Computed values

aminated monoclinic HfO$_2$(001) slab with 3.8 NH$_2$ and 3.8 OH per nm², both in bridge sites, surface Hf atom (bonded to 5 O and N, and to O of the adsorbate; 1.2 Å below the adsorbate-free surface's top heavy atom) beside adsorbed atomic O, adsorbed at an areal density of 0.95/nm² by HSE06 ΔSCF on r2SCAN+rVV10 geometries (remark: its lab check passed, but had no case like this; the surface is metastable, as it has a lower form; its calibration, in a metal, may not carry over; at best metastable, as a reacted form is lower; a bond of the surface opens; less sure for a transition metal in a compound) -> Hf 4f7/2 core-level binding energy (CLBE, from the surface's pre-adsorption vacuum level, aligned to one measured peak) 20.42 eV